Calculated properties

Formula; Symmetry; Case; expt.; Functional; Remark; Vacuum work function [eV]
Au6AgIn2; P42/mnm; (100) surface, 13.3 Å film; -; DFT (r2SCAN); -; 4.55
Ca3Sc2HfAs6; C2/m; (010) surface, 5.9 Å film; -; HISS; doubtful: this k-mesh is coarse for a metal; 4.12
CrB-type NbB; Cmcm; (100) surface, 4.9 Å film; NbB (Cmcm): work function = 3.61 eV (298 K); optB88-vdW; -; 4.20
Sr2YS3; P-3m1; (11-20) surface, 8.1 Å film; -; optB88-vdW; -; 2.55
Zn2RuSi; P63/mmc; (10-10) facet, 10.3-Å-thick slab; -; DFT (PBEsol); -; 4.40
nickel monosilicide (NiSi); -; (001) slab, t ≈ 8 Å, outermost Ni atoms replaced with Pt; -; vdW-DF-cx; -; 4.85
Ga3PtRu2; -; (010) slab, film thickness ~13 Å, {110}-oriented with respect to the parent cubic axes, Ir in place of the outermost Ru; -; DFT-LDA; -; 5.17
Sc2Ru3Al; Cmmm; (010) surface, 6.6 Å film; -; vdW-DF3-opt2; -; 4.57
TiSTe; R-3m; sheet, 3 layers; -; r2SCAN+D3(BJ); doubtful; 4.75
ZnAgSc4; P4/mmm; (1 1 0) facet, 4.6-Å-thick slab; -; hybrid DFT (HSE06); doubtful: the differences between the cells may be largely numerical noise or rounding; 3.13
Ag2Pt7; P-31m; (0001) facet, 20.7-Å-thick slab; -; HSEsol; -; 5.84
In3Ir2Sc3; -; (10-10) slab, thickness: approx. 13 Å, indexing: ordered cell, substitution: Hf for outermost Sc; -; mBEEF; -; 3.97
WZrPdSe6; Cm; nanosheet, 1-layer slab; -; HSEsol; doubtful; 5.78
Ni4SrP2; P42/mnm; (0 0 1) facet, 3.5-Å-thick slab; -; DFT (r2SCAN); -; 3.06
Fe4HfGe6; I-42m; (1 0 0) facet, 9.1-Å-thick slab; -; r2SCAN+rVV10; doubtful: the run may have ended in a false, metastable or unconverged electronic or spin state; 4.49
GeSi6C; R3m; (11-20) facet, 5.5-Å-thick slab; -; DFT-LDA; -; 5.14